Calculated properties

Compound; System; Theory; Remark; Result
amorphous phase of HfO2; one H2 molecule, static geometry at the minimum-energy site of one simulation cell, centre 2.41 Å from the closest atom of the guest-free glass, closest contact H···O = 2.20 Å; r2SCAN+rVV10; "a learned potential made the glass; for the intact gas, which may also react with the glass"; "harmonic wavenumber of the guest with the glass held still (highest mode) 4150 cm-1; harmonic wavenumber of the guest with the glass held still (2nd highest mode) 800 cm-1; harmonic wavenumber of the guest with the glass held still (3rd highest mode) 610 cm-1; harmonic wavenumber of the guest with the glass held still (4th highest mode) 530 cm-1; harmonic wavenumber of the guest with the glass held still (5th highest mode) 490 cm-1; harmonic wavenumber of the guest with the glass held still (6th highest mode) 320 cm-1"
dissociative electron ionisation of an isolated TiOCl molecule into TiO⁺, atomic chlorine and 2 outgoing electrons; -; B2GP-PLYP-D3(BJ)//ωB97X-D3(BJ); not checked against measurements; thermochemical threshold energy at 0 K 11.38 eV
fcc copper; substitutional Ni atom (Ni_Cu); PBEsol; this method missed its lab check; "relaxation volume -1.2 Å³; slope of the formation energy with tensile biaxial strain in the (111) plane 17 meV/%; slope of the formation energy with tensile strain under uniaxial stress along [100] 2 meV/%"
H-covered Si(001)-2×1, strained by −3.0% in its plane; neutral P atom on Si's site, 2.22 nm² cell; r2SCAN+rVV10; -; "mean length of the P atom's bonds to the host (in the top atomic layer) 2.30 Å; mean length of the P atom's bonds to the host (in the second atomic layer) 2.30 Å; mean length of the P atom's bonds to the host (in the third atomic layer (between the dimer rows)) 2.33 Å; mean length of the P atom's bonds to the host (in the third atomic layer (under a dimer row)) 2.29 Å; mean length of the P atom's bonds to the host (in the fourth atomic layer (between the dimer rows)) 2.33 Å; mean length of the P atom's bonds to the host (in the fourth atomic layer (under a dimer row)) 2.29 Å"
exchange reaction Si(CH3)4(g) + Si2H6(g) → SiH(CH3)3(g) + CH3SiH2SiH3(g); -; ωB97M-V//ωB97X-D3(BJ); not checked against measurements; activation enthalpy at 298 K (from separated reactants, singlet path) 293.7 kJ/mol
InGaZnO4 (R3m) with Hf on 11.1% of the Zn sites (1.4×10²¹ cm⁻³); crystal with Ga and Zn in separate layers, periodic array of neutral dopants, at the undoped r2SCAN lattice, no spin-orbit coupling; LAK on r2SCAN geometries; not checked against measurements; Fermi level above the conduction band edge 1.806 eV
SiBr2I(ads) → SiBrI(ads) + Br(ads) on Si-terminated Mo5Si3(110); -; harmonic transition-state theory on rev-vdW-DF2; "this method missed its lab check on barriers; the saddle has no imaginary mode on a rigid slab"; "log10 of the forward rate constant in s⁻¹ (200 °C) 8.3; log10 of the forward rate constant in s⁻¹ (300 °C) 9.0; log10 of the forward rate constant in s⁻¹ (400 °C) 9.5; log10 of the backward rate constant in s⁻¹ (300 °C, per site at unit coverages) 1.3"
the reaction PO* → O* + P* on Si-terminated CoSi2(111); -; RPBE//rev-vdW-DF2; not checked against measurements; reaction energy (each species adsorbed separately) 0.45 eV